First-principles data

Formula & System & Theory & Remark & Result \\
\hline
PtS$_{2}$ monolayer on a polar single-layer CuInP$_{2}$S$_{6}$ substrate & √3×√3 on 1×1 cells, rotated by 30°, the polar layer strained to fit, as the polar layer's dipole switches from away from PtS2 to toward it & HSE06 on r2SCAN+rVV10 geometries & not checked against measurements & shift of the PtS$_{2}$ conduction band minimum relative to that of the polar layer -0.747 eV; change in the mean on-site electrostatic potential of PtS$_{2}$ referenced to that of the polar layer 0.655 V \\
InSe(1L)/Al$_{2}$Te$_{3}$(1L) stack (polar Al$_{2}$Te$_{3}$, α-In$_{2}$Se$_{3}$ prototype) & 1×1 stacked on 1×1, lattice mismatch accommodated by straining the polar layer, when its dipole moment, initially directed away from InSe, is reversed & HSE06 on r2SCAN+rVV10 geometries & not checked against measurements & shift of the InSe conduction band minimum relative to that of the polar layer -1.468 eV; change in the mean on-site electrostatic potential of InSe referenced to that of the polar layer 1.443 V \\
monolayer PtSe2 on a polar monolayer of α-In2Se3-type Ga2Se3 & 1×1 on 1×1 cells, the polar layer strained to fit, as the polar layer's dipole switches from away from PtSe2 to toward it & rev-vdW-DF2 with spin-orbit coupling & not checked against measurements & shift of the PtSe$_{2}$ conduction band minimum relative to that of the polar layer -0.930 eV; change in the mean on-site electrostatic potential of PtSe$_{2}$ referenced to that of the polar layer 0.989 V \\